Crystal & Method & d$_{TS}$(Hf-N), breaking bond [Å] & Magnitude of the imaginary frequency at the transition state in the rigid-slab approximation [cm⁻¹] & net Bader charge of the adsorbate at the transition state [e] & Zero-point energy correction to the forward activation energy [eV] \\
\hline
reaction HfH(cyclo[CCHCHCHCH])(NH)* → HfH(cyclo[CCHCHCHCH])* + NH* on Hf/N-terminated HfN(100) & rev-vdW-DF2 & 3.29 & 10 & -1.42 & -0.02 \\